First-principles data

crystal, symmetry, functional, remark, computed band gap [eV]
thallium promethium terbium sulfide (Tl3PmTb2S6), "C2/m, no. 12", r2SCAN+rVV10, 4f levels left out, 1.8
ScSeS, "P-1, no. 2", GW (G₀W₀@r2SCAN), -, 2.2
manganese titanium sulfide (MnTi2S4), "C2/m, no. 12", HSE06, -, 0.7
WMo2Se2S4, "P3m1, no. 156", HSE06, -, 1.1
chromium sulfide (Cr5S8), "C2/m, no. 12", HSE06, -, 0.0
As2Te2S, "P-1, no. 2", GW (G₀W₀@r2SCAN), -, 1.0
potassium sodium gold phosphide (KNaAuP), "P21/m, no. 11", HSE06, -, 1.1
ZrCoBi, F-43m, GW (G₀W₀@r2SCAN), -, 1.1
C13H12N2O, "P-1, no. 2", HSE06, -, 4.2
AgZn2Ga intermetallic, "Imm2, no. 44", r2SCAN, -, 0.0
zirconium nickel phosphide (ZrNiP2), "P4/nmm, no. 129", HSE06, -, 0.0
ScCo2Si4, Pnma, r2SCAN, -, 0.0
barium gallium antimonide (Ba5Ga5Sb), "P-6m2, no. 187", r2SCAN, -, 0.0
Sc2S, P63/mmc, HSE06, -, 0.0
silver mercury indium sulfide (AgHg2InS4), "Cm, no. 8", HSE06, -, 0.7
calcite-type iron(III) borate, -, HSE06, -, 3.7
Cs2AgBr3Cl, "Amm2, no. 38", r2SCAN+rVV10, -, 0.5
RbNaMgCl4, P21/m, HSE06, -, 6.3
lithium thallium iron chloride (LiTlFe2Cl8), "C2/m, no. 12", r2SCAN+U+rVV10, -, 2.5
SrCd2Br6·8H2O, "P21212, no. 18", r2SCAN+rVV10, -, 3.7
RbPa(BO3)2, C2/c, HSE06, -, 5.2
SrV(PO4)2, C2/m, HSE06, -, 3.1
bismuth iron oxide, "C2/m, no. 12", HSE06, -, 3.3
lanthanum rhodium selenide (La3RhSe2), "I4/mmm, no. 139", r2SCAN+rVV10, -, 0.0
yttrium vanadium nitride (YVN2), "P63/mmc, no. 194", HSE06, -, 0.9
Mg3ZrNi8 intermetallic, "P3m1, no. 156", r2SCAN, -, 0.0
protactinium vanadium oxide (Pa4VO10), "R-3m, no. 166", HSE06, -, 0.0
mawsonite (Cu6Fe2SnS8), -, HSE06, -, 1.0
C28H32CdO9, "C2, no. 5", HSE06, -, 3.7
bismuth indium telluride (Bi2In2Te5), "P-3m1, no. 164", HSE06, -, 0.0
KFe(SO4)F, "C2/c, no. 15", HSE06, -, 4.1
C13H8AuN3S2, "C2, no. 5", HSE06, -, 3.1